Calculated properties

reaction Ru(cymene)(chd)* → Ru(cyclo[C(CH(CH3)2)CHCHC(CH2)CHCH])(chd)* + H* on Ru(0001), chd: 1,3-cyclohexadiene, cymene: p-cymene
functional: harmonic transition-state theory on RPBE//rev-vdW-DF2
log10 of the backward rate constant in site⁻¹ s⁻¹ at 300 °C and unit coverages: -5.7
log10 of the reactive sticking coefficient at 300 °C: -16.9

amorphous 3:1:2 indium-gallium-zinc oxide, In atom (neighbours O at 2.08, 2.10, 2.17, 2.17 and 2.25 Å; nearest metal In at 2.98 Å; 2.09 Å from the defect) at an O vacancy (charge +1; the missing O was bonded to 2 In and 1 Ga; nearest metals In at 1.9 Å, In at 2.1 Å, Ga at 2.3 Å, In at 3.3 Å and In at 3.7 Å)
functional: r²SCAN
remark: a learned potential made the glass; it may ionize in a larger cell; this form is never the stable one in HSE06
spin-up minus spin-down s-electron count in the atomic PAW sphere: 0.033 electrons
p spin population ρp inside the atom's PAW sphere: 0.038 electrons
on-site d spin population (PAW sphere): 0.012 electrons

amorphous In-Zn oxide (In:Zn = 1:3), Zn atom (neighbours O at 1.87, 1.94, 2.00 and 2.10 Å; nearest metal Zn at 2.83 Å; 3.14 Å from the defect) at interstitial H (charge 0; as H on metal; nearest metals Zn at 1.7 Å, Zn at 2.0 Å, Zn at 2.0 Å, Zn at 2.7 Å and Zn at 3.1 Å)
functional: HSE06 on r²SCAN geometries
remark: a learned potential made the glass; the structure isn't a minimum in HSE06; this form is never the stable one in HSE06
spin-up minus spin-down s-electron count in the atomic PAW sphere: -0.001 electrons
p spin population ρp inside the atom's PAW sphere: -0.002 electrons
on-site d spin population (PAW sphere): 0.002 electrons

transition state of the gas-phase oxygen transfer Ru(PhEt) + N2O → RuO(PhEt) + N2, singlet path; PhEt: ethylbenzene
functional: ωB97X-D3(BJ)
d(N–O) of the breaking bond: 1.24 Å
N-O Mayer bond order (breaking bond): 1.55
forming Ru–O bond length: 3.24 Å
Mayer bond index for the forming Ru-O bond: 0.15

amorphous 3:1:1 indium-gallium-zinc oxide, In atom (bonded to 5 O; to 6 O without the defect; 3.81 Å from the defect) at an O vacancy (charge +2; the missing O was bonded to 3 In and 1 Ga; nearest metals Ga at 2.1 Å, In at 2.5 Å, In at 2.5 Å, In at 2.7 Å and In at 3.3 Å)
functional: r²SCAN
remark: not checked against measurements; a learned potential made the glass; without the cell's charged background, about 0.2 eV higher per unit of positive charge; with the core hole its sign may differ
initial-state In 1s core-level shift (CLS) from the mean In binding energy in the defect-free film: 0.07 eV
initial-state indium 1s core-electron binding energy minus that of the same atom without the defect: -0.15 eV

isolated system of one neutral fluorine atom and one neutral nickel atom, head-on approach along the lowest potential curve found, at the stated c.m. energy
functional: scalar-relativistic ωB97M-V
remark: not checked against measurements
distance of closest approach r0 at E = 1000 eV: 0.3957 Å
distance of closest approach r0 at E = 3000 eV: 0.2522 Å

In-Ga-O in the amorphous phase (In:Ga at. ratio 2:1), O atom (bonded to 2 In and 1 Ga; 2.53 Å from the defect) at an O vacancy holding one H (charge -1; as H on metal; the missing O was bonded to 3 In and 1 Ga; nearest metals In at 1.7 Å, Ga at 2.2 Å, In at 2.2 Å, Ga at 2.5 Å and Ga at 3.5 Å)
functional: HSE06 on r²SCAN geometries
remark: such values missed their lab check; a learned potential made the glass; metals trap two of the electrons, and in HSE06 such forms are almost never as stable as charge +1
¹⁷O QCC (C_Q): 5.91 MHz

wurtzite InN, interstitial tantalum (Ta_{i}), Δμi = 0 for all elements, relative to the elemental phases
functional: rev-vdW-DF2 with HSE06 band edges
remark: an unsure finite-size correction; a lower state may be missing; not checked against measurements
formation energy (EF = Eg/2): -0.84 eV
favoured charge state with the Fermi energy at the middle of the band gap: 5 e

β-Si3N4, pair made of a carbon atom occupying a nitrogen lattice site and an aluminum atom occupying a silicon lattice site (C_{N}–Al_{Si}), charge +1, spin 1/2, on the N site with 3 Si at a mean 1.73 Å, about C1 symmetry, nucleus: Si with 4 N at 1.67 to 1.96 Å, 2.86 Å from the atom with the most spin
functional: DD-PBE0 on HSE06 geometries
atomic spin population (Voronoi partitioning): 0.018 electrons

Si2N2O glass, reaction Si-O + HCl → Si-Cl + H-O of one molecule with one Si-O bond, at one 1.63 Å bond selected for low transition-state and product energies, attacked Si coordinated by 3 O and 1 N, leaving O by 2 Si, Si–O–Si angle 120°
functional: r²SCAN on r²SCAN+rVV10 geometries
remark: barely checked against measurements; a learned potential made the glass; probably about 0.2 eV too low, to judge by coupled cluster on molecules; the attacked bond doesn't fully break
E(TS) − E(free molecule) − E(empty glass): 0.71 eV
activation energy relative to the molecule's lowest-energy state next to the bond: 0.39 eV

sulfur-containing Σ = 7 (321)[-111] symmetrical tilt boundary in body-centred cubic Mo, at interstitial sites, 2.69 atoms nm⁻² of solute
functional: r²SCAN + Landauer transport
remark: this method missed its lab check on pure metals' clean boundaries; may not be converged
change in specific resistance relative to the clean grain boundary: 0.261 fΩ m²
resistance-area product: 1.03 fΩ m²
mean electron reflectance: 55.0 %
areal Landauer conductance: 0.5354 ×10¹⁵ S/m²

Ga-Zn-O in the amorphous phase (Ga:Zn at. ratio 5:1), O atom (bonded to 2 Ga and 1 Zn; 3.78 Å from the defect) at interstitial H (charge -1; as a hydroxyl; nearest metals Zn at 2.4 Å, Ga at 2.4 Å, Ga at 2.9 Å, Ga at 3.1 Å and Ga at 3.6 Å)
functional: r²SCAN
remark: not checked against measurements; a learned potential made the glass; metals trap two of the electrons, and in HSE06 such forms are almost never as stable as charge +1; includes a lasting rearrangement of the glass; without the cell's charged background, about 0.2 eV higher per unit of positive charge; with the core hole its sign may differ
initial-state O 1s core-level shift (CLS) from the mean O binding energy in the defect-free film: -0.17 eV
initial-state oxygen 1s core-electron binding energy minus that of the same atom without the defect: -0.03 eV